Computed values

Task: estimate the r²SCAN result for a (110)-oriented surface of BaAg3Sb2 (C2/m) (13.2 Å thick film).
Answer: specific surface energy 0.6 J/m^2

Task: estimate the DFT-LDA result for a neutral Pd interstitial in Y4Pd3Cu (Pmm2) (32-atom cell, from the pure elements) (remark: doubtful: it includes the strain energy of another functional's geometry).
Answer: defect formation enthalpy ΔHf -0.7 eV